Simulation summary

Task: estimate the BEEF-vdW result for the wurtzite-derived beryllium silicon nitride (100) surface (5.0 Å thick film).
Answer: conduction band minimum below the vacuum level 3.03 eV